Simulation summary

trigonal Ag1 Al8 Cu1 W2 (P312), Zr_W center (next to 9 Al and 3 Cu), 1 out of 6 by PET-OMat-S (machine-learned potential) => substitution energy -0.45 eV